First-principles data

| formula | symmetry | system | functional | remark | result |
|---|---|---|---|---|---|
| K₁₁In(PO₄)₄ | P1, triclinic | - | HSE06 | - | calculated electronic band gap 4.73 eV |
| Sb₂TeS₂ (101) | Pnma, orthorhombic | - | r²SCAN+D4 | perhaps lowered by a distortion | surface formation energy 0.16 J m⁻² |
| MgZr(BO₃)₂ | R-3, rhombohedral | - | r2SCAN | - | ion-clamped dielectric constant (r²SCAN) 3.39 |
| V4Mn3Al | R3m | no spin | r2SCAN | - | heat of formation -0.12 eV per atom |
| Zn₃TeSe₂ | Imm2, orthorhombic | - | HSE06 | - | calculated Eg (direct) 2.06 eV; calculated band gap in the presence of spin-orbit coupling 1.90 eV |
| Tl₂Pb₂Zr₂TaNbO₁₂ (012) | Pm, monoclinic | - | r2SCAN | - | surface formation energy 0.90 J m⁻² |
| Nb₅TcNi₂B₆ (20-3) | Cm, monoclinic | nonmagnetic calculation | PBEsol | - | surface formation energy 3.54 J m⁻² |
| HfNb₃C₄ (01-11) | P-3m1, trigonal | - | r2SCAN | - | surface formation energy 2.49 J m⁻² |
| MoTc4Si3 | I4/mcm | - | r2SCAN | - | modulus of elasticity in shear 114 GPa; elastic modulus (E) 301 GPa |
| Ba₃LaIr | P4/mmm, tetragonal | - | r²SCAN, from the optical spectrum | - | ħω_p (Drude) 1.97 eV |
| SrSnBi₂ | P4/mmm, tetragonal | - | r2SCAN | - | bulk modulus K 44 GPa |
| Cs₂NiTe₂ | Pbam, orthorhombic | - | r²SCAN+rVV10 | - | magnetic moment 0.00 μ_B/atom |